1. Ga2GeO6Zn (P4/mmm): MACE-MPA-0 (machine-learned potential) volume 11.1 Å³/atom
2. As2Ba5OSe (P4/mmm): r²SCAN bulk modulus 40 GPa
3. AuCaGeNaS4 (C2), -1.5% (010) biaxial strain: MACE-MPA-0 (machine-learned potential) energy relative to the unstrained cell 2.294 meV/atom, mean in-plane stress, positive in tension -1.023 GPa
4. 1T-Te2V (P-3m1): HSEsol largest spin moment on one atom 1.792 μB